Calculated properties

Task: estimate the DD-r2SCAN result for the Ruᵢ defect in 4H-carborundum (global-minimum configuration found for each charge state) (remark: not checked against measurements).
Answer: ΔV_rel (q = -1, EF = EV) 18.3 Å3, defect relaxation volume in charge state -1 at EF = E_CBM 17.9 Å3, strain derivative of the defect formation energy, dE_f/dε, for biaxial tension in the (001) plane, q = -1, EF at the VBM -478 meV/%, strain derivative of the defect formation energy for uniaxial stress along [100] (tensile strain positive), charge state -1, EF at the VBM, minimum over defect orientations -217 meV/% and max. dE_f/dε over orientations (uniaxial stress ∥ [100], tensile ε > 0, q = -1, EF = E_VBM) -149 meV/%

Task: estimate the CCSD(T)//ωB97X-D3(BJ) result for the gas-phase dissociation SiH3(SiMe3) → SiH3 + SiMe3 (remark: not checked against measurements).
Answer: BDE at 0 K 3.35 eV

Q: What does DFT (r2SCAN) give for Sc on Hf's site in monoclinic HfO2 in P21/c?
A: The number of unpaired electrons in the +1 charge state is 0.0, the number of unpaired electrons in the 0 charge state is 1 and the number of unpaired electrons in the -1 charge state is 0.0.

Q: What does scalar-relativistic r2SCAN give for an isolated pair of neutral Cl and Te atoms (lowest electronic state found, head-on collision, by centre-of-mass energy) (remark: not checked against measurements)?
A: The distance of closest approach at 1000 eV is 0.589 angstrom and the distance of closest approach at 3000 eV is 0.3964 angstrom.

Task: estimate the DFT (LDA) result for polar orthorhombic (Pca21) ZrO₂ with Ti on 6.25% of the cation sites ((001)-oriented film at -1% epitaxial strain, biaxial, one Zr₃₀Ti₂O₆₄ special quasirandom structure, uniform switching through the t-phase) (remark: the same calculation in r2SCAN+rVV10 missed its lab check; real films switch at far lower fields).
Answer: intrinsic switching field from the maximum slope of the energy path, forward 9.5 MV/cm and intrinsic switching field from the maximum slope of the energy path, backward 10.7 MV/cm

Task: estimate the LAK result for Pt2NiGe in Fmmm (r2SCAN structure, axes a < b < c).
Answer: Sharvin conductance per unit area through the (001) plane 0.162 ×10¹⁵ S/m², Sharvin conductance per unit area through the (100) plane 0.154 ×10¹⁵ S/m², Sharvin conductance per unit area through the (010) plane 0.181 ×10¹⁵ S/m², Sharvin conductance per unit area through the (110) plane 0.180 ×10¹⁵ S/m², Sharvin conductance per unit area through the (101) plane 0.167 ×10¹⁵ S/m² and Sharvin conductance per unit area through the (011) plane 0.179 ×10¹⁵ S/m²

Task: estimate the rev-vdW-DF2//r2SCAN+rVV10 result for the reaction SiH4(g) → SiH3* + H* (dissociative adsorption; SiH3 goes to the Ge atom and H to the Ga atom) at the two atoms of one dimer (bare Ge and bare Ga) on clean Ge(001)-2×1 (2.56 nm² cell) (remark: r2SCAN+rVV10 missed its lab check on barriers).
Answer: ΔE‡ (from the adsorbed state) 0.80 eV, transition state energy with respect to the isolated reactants 0.55 eV, reverse barrier 1.25 eV and energetic span δE, max(Ej − Ei) with state j after state i 0.80 eV

Task: estimate the harmonic transition-state theory on RPBE//rev-vdW-DF2 result for the reaction CH* → C* + H* on W(110).
Answer: base-10 logarithm of the forward reaction rate constant in s⁻¹ at 200 °C 0.2, base-10 logarithm of the forward reaction rate constant in s⁻¹ at 300 °C 2.5, base-10 logarithm of the forward reaction rate constant in s⁻¹ at 400 °C 4.1 and log10 kb (s⁻¹ per site, unit coverages) at 300 °C 4.3